{"formula": "W_Te defect in a free-standing 2H-MoTe2 monolayer", "xc": "r²SCAN+rVV10", "remark": "a lower bound, as the guest's own compounds aren't counted; not checked against measurements", "energy of formation when neutral, molybdenum-rich, taking tungsten from its bcc crystal [eV]": 4.50, "energy of formation when neutral, tellurium-rich, taking tungsten from its bcc crystal [eV]": 4.83}
{"formula": "titanium adatom defect on an unsupported 2H-WS2 monolayer with 2% in-plane biaxial tensile strain", "xc": "HSE06 hybrid DFT", "remark": "not checked against measurements", "neutral formation energy referenced to hcp Ti [eV]": 2.12}
{"formula": "Te on S's site beside a vacancy of S across the layer in free-standing monolayer 2H-MoS2", "xc": "HSE06 hybrid DFT", "remark": "a lower bound, as the guest's own compounds aren't counted; not checked against measurements", "uncharged-defect formation energy (Mo-rich, μ_Te from solid Te) [eV]": 1.21, "uncharged-defect formation energy (S-rich, μ_Te from solid Te) [eV]": 4.13}